{"formula": "interstitial H at the Σ5 (310)[001] symmetric tilt grain boundary in θ-CuAl2", "case": "solute concentration at the boundary of 1 atom/0.91 nm²", "xc": "RPBE", "remark": "not checked against measurements", "E_seg,min (bulk interstitial reference in CuAl2, negative = bound) [eV]": 0.04}